First-principles data

intermetallic Sc$_5$Rh$_2$In$_4$ in Pbam, orthorhombic
functional: r2SCAN
average volume per atom: 20.5 A^3/atom

intermetallic Mg$_7$Hg$_4$ in Ibam, orthorhombic
functional: r2SCAN
density ρ: 6.80 g/cm^3
cohesive energy: 1.41 eV/atom
electronic DOS g(E$_F$): 0.321 per eV per atom

rubidium gold tungsten oxide Rb$_7$Au$_3$W$_2$O$_8$ in P-42m, tetragonal
functional: r²SCAN+rVV10
magnetization M: 0.00 μ_B/atom

rambergite (manganese sulfide)
functional: r²SCAN+rVV10
E$_{form}$: -1.10 eV/atom
experiment: MnS (cubic): formation enthalpy -214.2 kJ/mol (298 K)

strontium mercury sulfide SrHgS$_2$ in Pnnm, orthorhombic, temperature: 300
functional: Boltzmann equation in PET-MAD (on a structure that the potential relaxed and DFT didn't)
Λ at κ$_{cum}$/κ$_L$ = 0.5 (MLP-based phonon BTE, 300 K): 53.7 nm

TlAgTe in Pnma
functional: r²SCAN, of the electrons alone, at long wavelengths
refraction index: 3.837
Δn: 0.298

cesium yttrium selenide CsYSe$_4$ in P4/nbm, tetragonal
functional: r²SCAN+rVV10
average volume per atom: 29.2 A^3/atom

zinc beryllium sulfide ZnBe$_4$S$_5$ in Cm, monoclinic
functional: HSE06
calculated smallest direct band-gap energy E$_g$,dir: 4.21 eV
density ρ: 2.84 g/cm^3
energy relative to competing phases: 22 meV atom⁻¹